DFT results

When Y8SiAs4S3 (R-3m) is calculated with r2SCAN, the Y 4d partial density of states at the Fermi level per eV per Y atom is 0.34, the Si 3p partial density of states at the Fermi level per eV per Si atom is 0.14, the As 4s partial density of states at the Fermi level per eV per As atom is 0.002, the As 4p partial density of states at the Fermi level per eV per As atom is 0.070 and the S 3p partial density of states at the Fermi level per eV per S atom is 0.043.

We ran HSE06 on NiPr2BaO5 (Immm) (remark: 4f levels left out) and found that its calculated Eg (direct) is 3.67 eV.

We ran r2SCAN on SnPbCa4 (P4/mmm) and found that its atomic volume is 36.1 A^3/atom.

When BiGa8As7 (F-43m) is calculated with r2SCAN, the stiffness matrix element C11 is 107 GPa, the stiffness matrix element C12 is 46.3 GPa and the stiffness matrix element C44 is 54.6 GPa.

We ran r2SCAN on Ag2SrF4 (C2/m) and found that its atomic volume is 18.1 A^3/atom.

We ran r2SCAN on Zn5Ag3 (Cmmm) and found that its spectral width of the hyperbolic regime is 0.00 eV and its average interband ε₂ between 800 and 2500 nm is 21.

We ran r2SCAN+rVV10 on NaKRbAs (P-3m1) and found that its average electron effective mass is 0.16 m₀.

We ran r2SCAN on IrRh5Zr4 (C2/m) and found that its stiffness matrix element C11 is 283 GPa, its stiffness matrix element C12 is 151 GPa, its stiffness matrix element C13 is 140 GPa, its stiffness matrix element C22 is 274 GPa, its stiffness matrix element C23 is 176 GPa and its stiffness matrix element C33 is 296 GPa.

When InMgF3 (C2/m) is calculated with r2SCAN+rVV10, the In 5s orbital occupancy per atom is 1.6, the In 5s-band center vs. VBM (occupied states) is -2.04 eV, the In 5p orbital occupancy per atom is 0.7, the In 5p-band center vs. VBM (occupied states) is -3.14 eV, the F 2p orbital occupancy per atom is 5.8 and the F 2p-band center vs. VBM (occupied states) is -4.76 eV.

When AlPt3O8 (R-3m) is calculated with r2SCAN+rVV10, the optical absorption per unit volume of a small spherical particle in water between 400 and 700 nm is 2.4 μm²/μm³ and the optical absorption per unit volume of a small spherical particle in water between 700 and 1350 nm is 3.8 μm²/μm³.

We ran r2SCAN+U on Mn2OF2 (P1) and found that its Bader partial charge averaged over Mn sites is 1.57 e, its Bader partial charge averaged over O sites is -1.41 e and its Bader partial charge averaged over F sites is -0.86 e.

We ran r2SCAN on Al4Au3Sr2Si (P-4m2) and found that its spectral width of the hyperbolic regime is 0.00 eV and its average interband ε₂ between 800 and 2500 nm is 38.

We ran r2SCAN+rVV10 on CsGaBiH (P3m1) and found that its E above hull is 0.0 meV/atom, its E_coh is 2.54 eV per atom, its D_calc is 5.85 g/cc and its E_form (SOC) is -0.351 eV per atom.

We ran r2SCAN on Sn12Pd4Ba (Im-3) and found that its reflectivity at 450 nm is 63 %, its reflectivity at 550 nm is 66 %, its reflectivity at 633 nm is 64 % and its reflectivity at 650 nm is 64 %.

When Th2Ce3O9 (Cm) is calculated with r2SCAN+U, the Th 5f orbital occupancy per atom is 0.6, the EF-referenced center of mass of the occupied Th 5f partial DOS is -3.62 eV, the O 2p orbital occupancy per atom is 4.7 and the EF-referenced center of mass of the occupied O 2p partial DOS is -3.91 eV.

We ran r2SCAN+U on MoWCrO6 (P-31c) and found that its fully spin-polarised energy range at the top of the valence band is 1.82 eV and its spin splitting between the conduction band edges is 0.02 eV.

When InSrTl2I6 (R3) is calculated with r2SCAN+rVV10, the average electron effective mass is 10.00 m₀.

When Bi2Sc4SbSe (P2/m) is calculated with r2SCAN+rVV10, the N(EF) with SOC is 0.35 per eV per atom.

When Cu2CoLa3 (Pnma) is calculated with r2SCAN, the dNN(Co–Cu) is 2.51 angstrom, the dNN(La–Co) is 2.86 angstrom and the dNN(La–Cu) is 2.88 angstrom.

When IrCoLaGe2 (I-4m2) is calculated with r2SCAN, the dNN(Co–Ge) is 2.43 angstrom, the dNN(Ir–Ge) is 2.43 angstrom and the dNN(La–Ge) is 3.28 angstrom.

When Ga2Au2MgSr (P-3m1) is calculated with r2SCAN, the B0 is 71 GPa.

We ran r2SCAN+rVV10 on PaTlRbBr6 (P-31c) and found that its fully spin-polarised energy range at the top of the valence band is 1.86 eV and its spin splitting between the conduction band edges is 0.41 eV.

When AuFeCa2N (P4/mmm) is calculated with r2SCAN, the unscreened free-electron (Drude) plasma energy is 3.30 eV, the lowest bare plasma energy over all polarisations is 2.82 eV, the lowest plasmon energy ħω_pl is 1.28 eV, the width of the transparency window above the plasmon is 0.00 eV, the solar-weighted absorptance of an optically thick sample is 52 % and the fraction of daylight transmitted by a 10-nm-thick film is 29 %.

When Mn2In9 (P21/c) is calculated with r2SCAN, the net spin moment is 0.00 Bohr magnetons per atom.

We ran r2SCAN+rVV10 on C14H20CuN4O12Zn (P-1) and found that its energy separation to the next valence band of the same spin is 0.70 eV and its absolute VBM↑–VBM↓ separation is 0.51 eV.

We ran r2SCAN shifted to the HSE06 gap on NaSb5O8 (P-1) and found that its principal refractive index at 589 nm (49° from b) is 2.10, its principal refractive index at 589 nm (axis close to the bc-plane normal) is 2.18 and its RI at 589 nm (34° from the c axis) is 2.21.

We ran r2SCAN on Ga3Au9La (C2/m) and found that its unscreened free-electron (Drude) plasma energy is 4.70 eV, its lowest bare plasma energy over all polarisations is 4.32 eV, its lowest plasmon energy ħω_pl is 11.28 eV, its localised surface plasmon Q factor (−ε1/ε2) for 633 nm light is 0.85, its solar-weighted absorptance of an optically thick sample is 30 % and its fraction of daylight transmitted by a 10-nm-thick film is 29 %.

We ran r2SCAN+rVV10 on InYbCsTe3 (Cmcm) and found that its In quadrupolar coupling constant CQ (absolute value) is 150 MHz and its In NQR frequency ν_NQR (highest line) is 23.8 MHz.

When Ga8Ag3Ca3 (Immm) is calculated with r2SCAN, the Ca 3d partial density of states at the Fermi level per eV per Ca atom is 0.27, the Ag 4d partial density of states at the Fermi level per eV per Ag atom is 0.047, the Ga 4s partial density of states at the Fermi level per eV per Ga atom is 0.039 and the Ga 4p partial density of states at the Fermi level per eV per Ga atom is 0.24.

When La2GeSi (Amm2) is calculated with r2SCAN, the La 5d partial density of states at the Fermi level per eV per La atom is 0.66, the La 4f partial density of states at the Fermi level per eV per La atom is 0.078, the Ge 4s partial density of states at the Fermi level per eV per Ge atom is 0.025, the Ge 4p partial density of states at the Fermi level per eV per Ge atom is 0.18 and the Si 3p partial density of states at the Fermi level per eV per Si atom is 0.18.

When Ca4LiB3N6 (Im-3m) is calculated with r2SCAN, the electron DOS effective mass is 0.43 m₀, the effective density of states at the conduction band edge at 300 K is 7e+18 per cm³, the spacing of the two lowest CBs is 0.89 eV, the hole effective mass is 0.86 m₀, the density-of-states mass md* for holes is 1.8 m₀ and the effective density of states in the valence band at 300 K is 5.8e+19 per cm³.

When Fe4TiSi2 (P4_2/mnm) is calculated with r2SCAN, the intraband plasma frequency is 3.04 eV, the rms band velocity at the Fermi level is 2.74 ×10⁵ m/s, the ρ0λ product is 16.7 ×10⁻¹⁶ Ω m², the minimum plasma energy ħω_p is 2.34 eV, the max. plasma freq. is 4.09 eV and the resistivity × MFP along the best axis is 9.59 ×10⁻¹⁶ Ω m².